According to HISS, Ag1 Mg3 Sr4 (110) (P4/mmm, tetragonal) (5.7-Å-thick slab) has a work function φ of 2.63 eV.
According to r²SCAN, Al12 Cr1 (001) (Im-3, cubic) (11.2-Å-thick slab) has a work function φ of 4.08 eV.
At the rev-vdW-DF2 level, a (110) film of Hf2Au3 (about 7 Å thick, with Hg for the outermost Au) shows a work function φ of 4.39 eV.
According to HSE12+SOC, Ga1 Ni2 Ti1 (110) (P4/mmm, tetragonal) (8.5-Å-thick slab) has a work function φ of 4.32 eV.
At the HISS level, a (100)-oriented film of Co3 Ni2 Pt1 (about 11 Å thick, orientation given in the ordered crystal's axes, with iron in place of the outermost nickel) (remark: doubtful: the cells may be in different spin or electronic states, so their differences needn't come from the stated change) shows a work function φ of 3.97 eV.
At the LDA level, Co4 Ni2 Pt1 (11-20) (R3m, rhombohedral) (6.4-Å-thick slab) shows a work function φ of 4.54 eV.
According to r²SCAN, Co1 Mn1 S3 (100) (P2<sub>1</sub>/m, monoclinic) (11.3-Å-thick slab) (remark: doubtful) has a work function φ of 5.59 eV.
At the HSE06 level, the (010) surface of CrPtNi3 (C2/m) (5.4 Å film) shows a work function φ of 4.70 eV.
At the r2SCAN+SOC level, Au4 Ge1 Mg5 (101) (P4/mmm, tetragonal) (9.5-Å-thick slab) shows a work function φ of 3.81 eV.
According to EV93, C2 Ga1 Zn1 Zr4 (11-20) (P-6m2, hexagonal) (8.2-Å-thick slab) has a work function φ of 2.57 eV.
According to LDA, the (100) surface of CaGa4 (I4/mmm) (8.6 Å film) has a work function φ of 4.18 eV.
According to r²SCAN, Ir1 Mo1 (110) (P4/mmm, tetragonal) (9.7-Å-thick slab) has a work function φ of 4.62 eV.
According to PBEsol, In2 Ir1 (101) (I4/mcm, tetragonal) (8.5-Å-thick slab) has a work function φ of 4.50 eV.
At the LDA level, a (001)-oriented film of Pd4 W1 (thickness ≈ 8 Å, Ag substituted for the outermost Pd) shows a work function φ of 4.82 eV.
At the r²SCAN level, Ag3 Ca2 In2 (001) (C2/m, monoclinic) (19.6-Å-thick slab) shows a work function φ of 3.88 eV.
According to HISS, a (010)-oriented film of Mo2 Nb3 W1 (thickness ≈ 8 Å, indexed as {100} in the underlying tetragonal cell, Ta substituted for the outermost Mo) has a work function φ of 3.76 eV.
According to LDA, a Br<sub>Se</sub> center (next to 3 Ta) in a sheet of C1 Se2 Ta1 V1 (dopant: Br, 5.56%) (remark: doubtful) has a work function φ of 4.89 eV.
At the HISS level, Ni6 Pt5 V1 (001) (Immm, orthorhombic) (11.3-Å-thick slab) shows a work function φ of 5.10 eV.
When V (Im-3m) is measured, the work function is 4.12 eV (thermionic). According to r2SCAN+D3(BJ)-ATM, the (001) surface plane of V (vanadium metal) (Pm-3n, cubic) (11.2-Å-thick slab) has a work function φ of 4.31 eV.
At the BLYP level, Pd12 W1 (001) (Im-3, cubic) (3.7-Å-thick slab) shows a work function φ of 4.36 eV.
According to r2SCAN+SOC, Ca2 Si2 Sr1 Zn2 (11-20) (R-3m, rhombohedral) (8.3-Å-thick slab) has a work function φ of 3.11 eV.
At the r²SCAN level, Co3 Ni1 (100) (Pmmn, orthorhombic) (4.0-Å-thick slab) shows a work function φ of 5.01 eV.
At the HISS level, the (10-10) surface of MgCu3Ga2 (P63/mmc) (3.6 Å film) shows a work function φ of 4.38 eV.
At the HSEsol level, the (100) surface of CoAu2Zn5 (I4/mmm) (5.9 Å film) shows a work function φ of 4.57 eV.
At the PBEsol level, O3 Si1 V1 (001) (C2/c, monoclinic) (7.4-Å-thick slab) (remark: not the ground state) shows a work function φ of 4.42 eV.
According to HSE06, C2 Ge1 In1 Ti4 (11-20) (P-6m2, hexagonal) (6.2-Å-thick slab) has a work function φ of 3.32 eV.
According to PBEsol, a (11-20) film of NiAuIn2 (about 8 Å thick) has a work function φ of 4.32 eV.
At the optB88-vdW level, Au2 Zn4 Zr3 (001) (C2/m, monoclinic) (7.0-Å-thick slab) shows a work function φ of 3.84 eV.
At the r2SCAN+rVV10 level, the (101) surface of Hf2AgZn2 (P4/mbm) (10.2 Å film) shows a work function φ of 3.88 eV.
At the PBEsol level, Co6 Sc1 Ti5 (001) (Immm, orthorhombic) (6.3-Å-thick slab) shows a work function φ of 4.35 eV.
According to HSE12s, Au3 Co2 Hf3 (10-10) (P-62m, hexagonal) (18.0-Å-thick slab) has a work function φ of 3.82 eV.
At the N12 level, P1 Pt6 Y2 (0001) (R-3m, rhombohedral) (17.0-Å-thick slab) shows a work function φ of 4.49 eV.